Calculated properties

- RbLaMnO3 (Imm2), at p = 2 GPa: PBEsol volume 14.8 Å³/atom
- LiCuNiF4 (Imma): r2SCAN net magnetic moment 0.29 μB/atom